## Ga-Zn-O in the amorphous phase (Ga:Zn at. ratio 1:2), O atom (bonded to 4 Zn; 3.37 Å from the defect) at an O vacancy with one H 3.9 Å away (charge -1; as H on metal; the missing O was bonded to 4 Zn; the metals nearest to the vacant site are Zn at 1.6 Å, Zn at 1.8 Å, Zn at 1.9 Å, Zn at 2.1 Å and Zn at 2.9 Å)
HSE06 on r²SCAN geometries results
remark: such values missed their lab check; a learned potential made the glass; it may ionize in a larger cell; metals trap two of the electrons, and in HSE06 such forms are almost never as stable as charge +1
quadrupole coupling C_Q of ¹⁷O: -2.64 MHz

## Ga-Zn-O in the amorphous phase (Ga:Zn at. ratio 5:1), O atom (bonded to 3 Ga; 2.18 Å from the defect) at an O vacancy holding one H (charge +1; as H on metal; the missing O was bonded to 3 Ga; nearest metals Ga at 1.6 Å, Ga at 1.9 Å, Ga at 2.3 Å, Ga at 3.2 Å and Ga at 3.6 Å)
r2SCAN results
remark: such values missed their lab check; a learned potential made the glass; includes a lasting rearrangement of the glass
quadrupole coupling C_Q of ¹⁷O: 5.44 MHz
field-gradient asymmetry η: 0.43

## In-Zn-O in the amorphous phase (In:Zn at. ratio 1:2), O atom (neighbours Zn at 1.95 Å (which has 4 O), Zn at 2.04 Å (4 O), In at 2.13 Å (5 O), In at 2.39 Å (3 O); 3.52 Å from the defect) at an O vacancy holding one H (charge -1; as H on metal; the missing O was bonded to 2 In and 2 Zn; nearest metals Zn at 1.9 Å, In at 2.1 Å, Zn at 2.4 Å, In at 2.5 Å and Zn at 2.9 Å)
r2SCAN results
remark: such values missed their lab check; a learned potential made the glass; it may ionize in a larger cell; metals trap two of the electrons, and in HSE06 such forms are almost never as stable as charge +1; includes a lasting rearrangement of the glass
quadrupole coupling C_Q of ¹⁷O: -3.03 MHz
field-gradient asymmetry η: 0.37

## non-crystalline In–Ga–Zn oxide with [In]:[Ga]:[Zn] = 2:1:3, O atom (bonded to 1 In and 3 Zn; 3.86 Å from the defect) at interstitial H (charge -1; as a hydroxyl; nearest metals Zn at 2.6 Å, Zn at 2.6 Å, In at 2.6 Å, In at 2.8 Å and In at 2.8 Å)
HSE06 on r²SCAN geometries results
remark: such values missed their lab check; a learned potential made the glass; it may ionize in a larger cell; metals trap two of the electrons, and in HSE06 such forms are almost never as stable as charge +1; includes a lasting rearrangement of the glass
quadrupole coupling C_Q of ¹⁷O: 2.69 MHz

## Ga-Zn-O in the amorphous phase (Ga:Zn at. ratio 1:5), O atom (bonded to 4 Zn; 3.42 Å from the defect) at an O vacancy holding one H (charge -1; as H on metal; the missing O was bonded to 4 Zn; nearest metals Zn at 1.6 Å, Zn at 1.8 Å, Zn at 2.1 Å, Zn at 2.3 Å and Zn at 3.1 Å)
HSE06 on r²SCAN geometries results
remark: such values missed their lab check; a learned potential made the glass; it may ionize in a larger cell; metals trap two of the electrons, and in HSE06 such forms are almost never as stable as charge +1
quadrupole coupling C_Q of ¹⁷O: 2.41 MHz

## non-crystalline In–Ga–Zn oxide with [In]:[Ga]:[Zn] = 4:1:1, O atom (bonded to 3 In and 1 Zn at 2.07 to 2.48 Å), pristine, quenched model 6
HSE06 on r²SCAN geometries results
remark: such values missed their lab check; a learned potential made the glass
quadrupole coupling C_Q of ¹⁷O: -3.62 MHz

## In-Zn-O in the amorphous phase (In:Zn at. ratio 5:1), O atom (bonded to 3 In and 1 Zn; 3.31 Å from the defect) at an O vacancy holding one H (charge -1; as H on metal; the missing O was bonded to 3 In; nearest metals In at 1.7 Å, In at 2.0 Å, In at 2.3 Å, In at 2.9 Å and Zn at 3.4 Å)
HSE06 on r²SCAN geometries results
remark: such values missed their lab check; a learned potential made the glass; the structure isn't a minimum in HSE06; it may ionize in a larger cell; metals trap two of the electrons, and in HSE06 such forms are almost never as stable as charge +1
quadrupole coupling C_Q of ¹⁷O: 1.61 MHz

## In-Ga-O in the amorphous phase (In:Ga at. ratio 1:5), O atom (bonded to 1 In and 2 Ga at 1.81 to 2.28 Å), pristine, quenched model 3
HSE06 on r²SCAN geometries results
remark: such values missed their lab check; a learned potential made the glass; the sign means little, as η is near 1
quadrupole coupling C_Q of ¹⁷O: 5.53 MHz

## InGaZnO4 in the amorphous phase, O atom (bonded to 2 In, 1 Ga and 1 Zn; 2.68 Å from the defect) at an O vacancy holding two H (charge 0; as one H on metal and a hydroxyl; the missing O was bonded to 3 In; nearest metals In at 2.0 Å, In at 2.2 Å, In at 2.3 Å, Zn at 3.0 Å and In at 3.2 Å)
HSE06 on r²SCAN geometries results
remark: such values missed their lab check; a learned potential made the glass; includes a lasting rearrangement of the glass
quadrupole coupling C_Q of ¹⁷O: 1.90 MHz

## non-crystalline In–Ga–Zn oxide with [In]:[Ga]:[Zn] = 3:2:1, O atom (bonded to 1 In, 1 Ga and 2 Zn; 3.82 Å from the defect) at interstitial H (charge -1; as a hydroxyl; nearest metals Ga at 2.5 Å, In at 2.7 Å, In at 2.9 Å, In at 2.9 Å and In at 3.0 Å)
HSE06 on r²SCAN geometries results
remark: such values missed their lab check; a learned potential made the glass; it may ionize in a larger cell; metals trap two of the electrons, and in HSE06 such forms are almost never as stable as charge +1; includes a lasting rearrangement of the glass
quadrupole coupling C_Q of ¹⁷O: -2.30 MHz

## In2O3 in the amorphous phase, O atom (bonded to 4 In; 2.52 Å from the defect) at an O vacancy holding one H (charge -1; as H on metal; the missing O was bonded to 4 In; nearest metals In at 1.9 Å, In at 2.2 Å, In at 2.4 Å, In at 2.4 Å and In at 3.4 Å)
r2SCAN results
remark: such values missed their lab check; a learned potential made the glass; it may ionize in a larger cell; metals trap two of the electrons, and in HSE06 such forms are almost never as stable as charge +1; includes a lasting rearrangement of the glass
quadrupole coupling C_Q of ¹⁷O: 2.44 MHz
field-gradient asymmetry η: 0.29

## amorphous In-Ga oxide (In:Ga = 2:1), O atom (bonded to 3 In and 1 Ga; 3.39 Å from the defect) at an O vacancy (charge +2; the missing O was bonded to 4 In; nearest metals In at 2.1 Å, In at 2.2 Å, In at 2.4 Å, In at 2.7 Å and In at 3.2 Å)
HSE06 on r²SCAN geometries results
remark: such values missed their lab check; a learned potential made the glass
quadrupole coupling C_Q of ¹⁷O: 1.11 MHz

## non-crystalline In–Ga–Zn oxide with [In]:[Ga]:[Zn] = 2:3:1, O atom (bonded to 3 In and 1 Zn; 3.06 Å from the defect) at an O vacancy (charge 0; the missing O was bonded to 2 In and 2 Ga; nearest metals Ga at 1.6 Å, In at 1.8 Å, In at 2.5 Å, Ga at 2.8 Å and Zn at 2.9 Å)
LAK on r²SCAN geometries results
remark: such values missed their lab check; a learned potential made the glass
quadrupole coupling C_Q of ¹⁷O: 2.70 MHz

## non-crystalline In–Ga–Zn oxide with [In]:[Ga]:[Zn] = 1:2:1, O atom (bonded to 1 In and 2 Ga; 3.08 Å from the defect) at an O vacancy holding one H (charge -1; as H on metal; the missing O was bonded to 1 In, 1 Ga and 1 Zn; nearest metals Ga at 1.6 Å, Zn at 1.7 Å, In at 2.5 Å, Zn at 3.2 Å and Ga at 3.2 Å)
LAK on r²SCAN geometries results
remark: such values missed their lab check; a learned potential made the glass; metals trap two of the electrons, and in HSE06 such forms are almost never as stable as charge +1
quadrupole coupling C_Q of ¹⁷O: 5.42 MHz

## Ga-Zn-O in the amorphous phase (Ga:Zn at. ratio 2:1), O atom (bonded to 2 Ga and 1 Zn; 3.63 Å from the defect) at interstitial H (charge -1; as H on metal; nearest metals Ga at 1.6 Å, Ga at 2.7 Å, Zn at 3.0 Å, Zn at 3.0 Å and Ga at 3.1 Å)
HSE06 on r²SCAN geometries results
remark: such values missed their lab check; a learned potential made the glass; usually not the lowest form at this charge
quadrupole coupling C_Q of ¹⁷O: 4.58 MHz

## amorphous In-Zn oxide (In:Zn = 1:3), O atom (bonded to 1 In and 3 Zn at 1.91 to 2.17 Å), defect-free, quenched sample 7
HSE06 on r²SCAN geometries results
remark: such values missed their lab check; a learned potential made the glass
quadrupole coupling C_Q of ¹⁷O: 2.06 MHz

## non-crystalline In–Ga–Zn oxide with [In]:[Ga]:[Zn] = 2:1:2, O atom (bonded to 2 In and 1 Ga at 1.84 to 2.15 Å), pristine, quenched model 5
HSE06 on r²SCAN geometries results
remark: such values missed their lab check; a learned potential made the glass
quadrupole coupling C_Q of ¹⁷O: 6.12 MHz

## amorphous In-Zn oxide (In:Zn = 1:1), O atom (bonded to 1 In and 3 Zn at 1.93 to 2.19 Å), defect-free, quenched sample 5
r2SCAN results
remark: such values missed their lab check; a learned potential made the glass
quadrupole coupling C_Q of ¹⁷O: 2.40 MHz
field-gradient asymmetry η: 0.84

## In-Zn-O in the amorphous phase (In:Zn at. ratio 1:5), O atom (neighbours Zn at 1.90 Å (which has 4 O), Zn at 1.96 Å (4 O), Zn at 1.98 Å (3 O), Zn at 2.01 Å (4 O); H at 2.27 Å; 2.27 Å from the defect) at interstitial H (charge -1; as H on metal; nearest metals Zn at 1.6 Å, Zn at 1.7 Å, Zn at 2.4 Å, Zn at 2.5 Å and In at 3.1 Å)
HSE06 on r²SCAN geometries results
remark: such values missed their lab check; a learned potential made the glass; usually not the lowest form at this charge
quadrupole coupling C_Q of ¹⁷O: 1.38 MHz
field-gradient asymmetry η: 0.64

## In-Zn-O in the amorphous phase (In:Zn at. ratio 2:1), O atom (bonded to 3 In and 1 Zn; 3.71 Å from the defect) at an O vacancy (charge 0; the missing O was bonded to 3 In and 1 Zn; nearest metals In at 1.7 Å, In at 2.2 Å, Zn at 2.3 Å, In at 2.7 Å and Zn at 3.4 Å)
HSE06 on r²SCAN geometries results
remark: such values missed their lab check; a learned potential made the glass; it may ionize in a larger cell
quadrupole coupling C_Q of ¹⁷O: -2.21 MHz

## Ga2O3 in the amorphous phase, O atom (bonded to 3 Ga; 3.37 Å from the defect) at interstitial H (charge -1; as a hydroxyl; nearest metals Ga at 2.5 Å, Ga at 2.5 Å, Ga at 2.8 Å, Ga at 2.9 Å and Ga at 3.1 Å)
r2SCAN results
remark: such values missed their lab check; a learned potential made the glass; metals trap two of the electrons
quadrupole coupling C_Q of ¹⁷O: 4.83 MHz
field-gradient asymmetry η: 0.45

## amorphous In-Ga-Zn oxide (In:Ga:Zn = 10:1:1), O atom (bonded to 2 In and 1 Ga at 1.85 to 2.11 Å), defect-free, quenched sample 7
HSE06 on r²SCAN geometries results
remark: such values missed their lab check; a learned potential made the glass
quadrupole coupling C_Q of ¹⁷O: 5.05 MHz

## non-crystalline In–Ga–Zn oxide with [In]:[Ga]:[Zn] = 5:1:6, O atom (bonded to 2 In and 2 Zn; 3.67 Å from the defect) at interstitial H (charge -1; as a hydroxyl; nearest metals Zn at 2.3 Å, Zn at 2.4 Å, Zn at 2.5 Å, In at 2.9 Å and Zn at 2.9 Å)
r2SCAN results
remark: such values missed their lab check; a learned potential made the glass; it may ionize in a larger cell; metals trap two of the electrons, and in HSE06 such forms are almost never as stable as charge +1; includes a lasting rearrangement of the glass
quadrupole coupling C_Q of ¹⁷O: -1.67 MHz
field-gradient asymmetry η: 0.59

## non-crystalline In–Ga–Zn oxide with [In]:[Ga]:[Zn] = 1:3:6, O atom (bonded to 2 In and 1 Ga at 1.81 to 2.14 Å), pristine, quenched model 8
HSE06 on r²SCAN geometries results
remark: such values missed their lab check; a learned potential made the glass
quadrupole coupling C_Q of ¹⁷O: 4.09 MHz

## In-Ga-O in the amorphous phase (In:Ga at. ratio 1:2), O atom (bonded to 1 In and 2 Ga; 3.33 Å from the defect) at interstitial H (charge +1; as a hydroxyl; nearest metals Ga at 2.4 Å, Ga at 2.5 Å, In at 2.6 Å, Ga at 2.9 Å and In at 3.3 Å)
LAK on r²SCAN geometries results
remark: such values missed their lab check; a learned potential made the glass; includes a lasting rearrangement of the glass
quadrupole coupling C_Q of ¹⁷O: 5.24 MHz

## non-crystalline In–Ga–Zn oxide with [In]:[Ga]:[Zn] = 1:4:1, O atom (bonded to 3 Ga; 3.78 Å from the defect) at an O vacancy holding one H (charge +1; as H on metal; the missing O was bonded to 1 In and 3 Ga; nearest metals Ga at 1.9 Å, Ga at 2.1 Å, Ga at 2.5 Å, In at 2.5 Å and Ga at 3.2 Å)
LAK on r²SCAN geometries results
remark: such values missed their lab check; a learned potential made the glass
quadrupole coupling C_Q of ¹⁷O: 4.29 MHz

## non-crystalline In–Ga–Zn oxide with [In]:[Ga]:[Zn] = 5:1:3, O atom (neighbours Zn at 1.88 Å (which has 4 O), In at 2.05 Å (5 O), In at 2.09 Å (6 O); 3.1 Å from the defect) at interstitial H (charge -1; as H on metal; nearest metals In at 1.8 Å, In at 2.0 Å, Zn at 2.5 Å, Zn at 2.7 Å and In at 2.9 Å)
r2SCAN results
remark: such values missed their lab check; a learned potential made the glass; usually not the lowest form at this charge
quadrupole coupling C_Q of ¹⁷O: 4.22 MHz
field-gradient asymmetry η: 0.50

## amorphous Ga-Zn oxide (Ga:Zn = 1:1), O atom (bonded to 2 Ga and 1 Zn; to 2 Ga and 2 Zn without the defect; 3.58 Å from the defect) at interstitial H (charge -1; as a hydroxyl; nearest metals Zn at 2.4 Å, Zn at 2.5 Å, Ga at 2.6 Å, Zn at 2.7 Å and Ga at 2.9 Å)
HSE06 on r²SCAN geometries results
remark: such values missed their lab check; a learned potential made the glass; metals trap two of the electrons
quadrupole coupling C_Q of ¹⁷O: 4.11 MHz